{"compound": "Sc₈GaB₁₈", "space_group": "C2/c", "system": "mid pair", "method": "DFT (PBEsol)", "density of states N(E) averaged over approximately EF ± 0.4 eV [states/eV per atom]": 0.268, "E(pair) − E(isolated defects) [eV]": 0.040}
{"compound": "LiMnAs", "space_group": "P4/nmm", "system": "neutral As_Mn, 24-atom host supercell, chemical potentials taken from the elemental phases", "method": "DFT (PBEsol)", "formation energy E_f [eV]": 1.66}
{"compound": "Sc₂Fe₂CSn₂", "space_group": "C2/m", "method": "DFT (PBEsol)", "remark": "without LO-TO splitting", "ω_max(Γ) [cm⁻¹]": 805}
{"compound": "Cd₄S₃Se", "space_group": "C2/m", "method": "DFT (PBEsol)", "formation enthalpy [eV/atom]": -0.53}